Simulation summary

Tm(10-11) [P6_3/mmc]/Sr2Sn(001) [Pnma] Schottky contact / r²SCAN+rVV10 with HSE06 band edges (remark: this method failed a lab check: a barrier's change between two metals on one substrate; 4f levels left out) / electron Schottky barrier 0.191 eV / hole Schottky barrier 0.337 eV
Al(100) [Fm-3m]/Al2O3(100) [C2/m] Schottky contact / r²SCAN+rVV10 with HSE06 band edges (remark: this method failed a lab check: a barrier's change between two metals on one substrate) / electron Schottky barrier 2.27 eV / hole Schottky barrier 4.37 eV; vs observed: Al on Al2O3: Schottky barrier for electrons = 1.92 eV (film, glow-discharge-grown oxide in Al-Al2O3-Al junction, higher-barrier interface, photoemission)
NbSi2 on Ge(110) / r²SCAN with HSE06 band edges / electron Schottky barrier 0.701 eV / hole Schottky barrier -0.0480 eV
MoSi2 on top of Cd2SeTe(001) / r²SCAN with HSE06 band edges (remark: this method failed a lab check: a barrier's change between two contacts on one III–V crystal; this method failed a lab check: a barrier's change between two nitrides or other such compounds on Si or Ge) / electron Schottky barrier -0.141 eV / hole Schottky barrier 1.24 eV
Rh2Si on Si(111) / r²SCAN with HSE06 band edges / electron Schottky barrier 0.647 eV / hole Schottky barrier 0.472 eV
Fm-3m Ag(111) on P63/m Si3N4(0001) / r²SCAN+rVV10 with HSE06 band edges (remark: this method failed a lab check: a barrier's change between two metals on one substrate) / electron Schottky barrier 4.51 eV / hole Schottky barrier 1.28 eV
HoRh(110) [Pm-3m]/4H SiC(10-10) Schottky contact / r²SCAN+rVV10 with HSE06 band edges (remark: this method failed a lab check: a barrier's change between two metals on one substrate; 4f levels left out) / electron Schottky barrier 1.69 eV / hole Schottky barrier 1.45 eV
PdHg(110) [P4/mmm]/BaSnF6(11-20) [R-3] Schottky contact / r²SCAN+rVV10 with HSE06 band edges (remark: this method failed a lab check: a barrier's change between two metals on one substrate) / electron Schottky barrier 0.932 eV / hole Schottky barrier 6.82 eV
Pm-3n V3Si(100) on Fm-3m SrO(100) / r²SCAN+rVV10 with HSE06 band edges (remark: this method failed a lab check: a barrier's change between two metals on one substrate) / electron Schottky barrier 1.22 eV / hole Schottky barrier 3.55 eV
Pm-3m HoHg(100) on Fd-3m MgAl2O4(100) / r²SCAN+rVV10 with HSE06 band edges (remark: this method failed a lab check: a barrier's change between two metals on one substrate; 4f levels left out) / electron Schottky barrier 1.80 eV / hole Schottky barrier 5.47 eV
1L PdSe2 on a Ca2N electrode / r²SCAN+rVV10 with HSE06 band edges (remark: the sheet didn't stay whole; this method failed a lab check: a barrier's change between two contacts, against spectra) / electron Schottky barrier 0.993 eV / hole Schottky barrier 1.25 eV
P-3m1 Ta2C(0001) on Fd-3m C(111), fit 2 / r²SCAN+rVV10 with HSE06 band edges (remark: this method failed a lab check: a barrier's change between two metals on one substrate) / electron Schottky barrier 4.41 eV / hole Schottky barrier 0.893 eV
NbSi2 on top of ZnS(110) / r²SCAN with HSE06 band edges (remark: this method failed a lab check: a barrier's change between two contacts on one III–V crystal; this method failed a lab check: a barrier's change between two nitrides or other such compounds on Si or Ge) / electron Schottky barrier 1.29 eV / hole Schottky barrier 2.07 eV
WC on top of In2AsP(110) / r²SCAN with HSE06 band edges (remark: this method failed a lab check: a barrier's change between two contacts on one III–V crystal; this method failed a lab check: a barrier's change between two nitrides or other such compounds on Si or Ge) / electron Schottky barrier -0.125 eV / hole Schottky barrier 0.875 eV
1L Sb2Te3 on a NbSe2 electrode / r²SCAN+rVV10 with HSE06 band edges (remark: this method failed a lab check: a barrier's change between two contacts, against spectra) / electron Schottky barrier 0.542 eV / hole Schottky barrier 0.192 eV
FeCo(110) [Pm-3m]/SrTiO3(110) [Pm-3m] Schottky contact / r²SCAN+rVV10 with HSE06 band edges (remark: this method failed a lab check: a barrier's change between two metals on one substrate) / electron Schottky barrier 0.133 eV / hole Schottky barrier 3.20 eV
Hf(0001) on SrHfO3(001) (orthorhombic perovskite structure) / r²SCAN+rVV10 with HSE06 band edges / electron Schottky barrier 1.05 eV
1L SnO on a VS2 electrode / r²SCAN+rVV10 with HSE06 band edges (remark: this method failed a lab check: a barrier's change between two contacts, against spectra) / electron Schottky barrier 2.92 eV / hole Schottky barrier 1.06 eV
Ag2F(10-10) [P-3m1]/ZnF2(110) [P4_2/mnm] Schottky contact, lattice match 2 / r²SCAN+rVV10 with HSE06 band edges (remark: this method failed a lab check: a barrier's change between two metals on one substrate) / electron Schottky barrier 1.46 eV / hole Schottky barrier 4.69 eV
Fm-3m YSb(100) on I-42d CuInTe2(001) / r²SCAN+rVV10 with HSE06 band edges (remark: this method failed a lab check: a barrier's change between two metals on one substrate) / electron Schottky barrier 0.594 eV / hole Schottky barrier 0.237 eV
Ag on top of CdS(000-1) / r²SCAN with HSE06 band edges (remark: this method failed a lab check: a barrier's change between two contacts on one III–V crystal; this method failed a lab check: a barrier's change between two nitrides or other such compounds on Si or Ge) / electron Schottky barrier 0.257 eV / hole Schottky barrier 1.91 eV; vs observed: Ag on CdS: Schottky barrier for electrons = 0.58 eV (300 K, vacuum cleaved, C-V)
Al(111) [Fm-3m]/K2S(111) [Fm-3m] Schottky contact / r²SCAN+rVV10 with HSE06 band edges (remark: this method failed a lab check: a barrier's change between two metals on one substrate) / electron Schottky barrier 2.60 eV / hole Schottky barrier 0.759 eV
Au(111) [Fm-3m]/NaInS2(10-14) [R-3m] Schottky contact / r²SCAN+rVV10 with HSE06 band edges (remark: this method failed a lab check: a barrier's change between two metals on one substrate) / electron Schottky barrier 0.930 eV / hole Schottky barrier 1.87 eV
ZrAl3(001) [I4/mmm]/BaSnO3(100) [Pm-3m] Schottky contact, lattice match 3 / r²SCAN+rVV10 with HSE06 band edges (remark: this method failed a lab check: a barrier's change between two metals on one substrate) / electron Schottky barrier -0.384 eV / hole Schottky barrier 2.97 eV